With PBEsol ΔSCF on r²SCAN+rVV10 geometries, we obtain for a surface Hf atom (bonded to 4 O, 2 F and H; 1.1 Å below the adsorbate-free surface's top heavy atom) beside intact adsorbed GeH4 on fluorinated monoclinic HfO2(001), with 7.6 bridging F per nm² (coverage 0.95 per nm²) (remark: its lab check passed, but had no case like this; one of several forms of this termination; the surface is metastable, as it has a lower form; less sure for a transition metal in a compound) a Hf 4f7/2 core-level shift with respect to the substrate line of 0.12 eV.